First-principles data

Q: What does r2SCAN give for a neutral vacant Ge site (VGe) (site 5 of 7) in trigonal Ge<sub>7</sub>Si<sub>5</sub> in #156 (48-atom cell)?
A: The mean outward shift of the defect site's first shell of neighbours is -0.241 Å and the largest shift of a host atom is 0.270 Å.

Task: estimate the PBEsol result for orthorhombic Br<sub>2</sub>F<sub>2</sub>LiSb in #31.
Answer: lattice constant a 3.903 Å, lattice constant b 6.746 Å, lattice constant c 9.130 Å, density 4.511 g/cm³, mean distance to the nearest neighbour 2.231 Å and shortest distance between two atoms 1.949 Å

Q: What does SevenNet-0 (machine-learned potential) give for monoclinic Al<sub>5</sub>Co<sub>4</sub>NbTi<sub>2</sub> in #6?
A: The bulk modulus is 143 GPa.

Q: What does PBE give for orthorhombic ordered K<sub>0.5</sub>Na<sub>0.5</sub>Bi<sub>4</sub>O<sub>6</sub>I in #71?
A: The highest zone-centre vibration of the computed cell is 641.9 cm⁻¹.

Task: estimate the PET-OMAD-S (machine-learned potential) result for neutral interstitial H (H<sub>i</sub>) in trigonal CNNb<sub>2</sub> in #156 (36-atom cell, from the pure elements).
Answer: defect formation energy -0.18 eV

Task: estimate the PBE result for monoclinic Si<sub>8</sub>TaTiZr<sub>2</sub> in #8.
Answer: mean distance from Ti to its 10 nearest neighbours 2.702 Å and mean distance from Ta to its 10 nearest neighbours 2.712 Å

Q: What does BLYP give for a neutral Ti-on-Hf antisite in HfZrTiN3 in Imm2 (30-atom cell)?
A: The density of states within about 0.4 eV of the Fermi level is 0.414 states/eV per atom.

Task: estimate the PBE result for the (110) surface of LiCoO2 in P4/mmm (4.2 Å film).
Answer: net moment 0.72 μB/atom